DFT results

| compound | method | remark | result |
|---|---|---|---|
| the reaction SiH3Cl* → SiH3* + Cl* on Si-terminated IrSi(011) (axes b < a < c) | harmonic transition-state theory on rev-vdW-DF2 | this method missed its lab check on barriers; no saddle, as the path falls straight to the products; further bonds break past the saddle | log10 of the forward rate constant in s⁻¹ (200 °C) 12.1; log10 of the forward rate constant in s⁻¹ (300 °C) 12.0; log10 of the forward rate constant in s⁻¹ (400 °C) 11.9; log10 of the backward rate constant in s⁻¹ (300 °C, per site at unit coverages) -1.1; log10 of the reaction probability per collision from the gas (300 °C) -0.2 |
| reaction Ir(Cp)* + H* → Ir* + CpH* on Ir(211) | harmonic transition-state theory on RPBE//rev-vdW-DF2 | the saddle is mainly another motion than the bond's breaking | log10 of the forward rate constant in s⁻¹ (200 °C, per site at unit coverages) -5.5; log10 of the forward rate constant in s⁻¹ (300 °C, per site at unit coverages) -2.4; log10 of the forward rate constant in s⁻¹ (400 °C, per site at unit coverages) -0.2; log10 of the backward rate constant in s⁻¹ (300 °C, per site at unit coverages) 0.7 |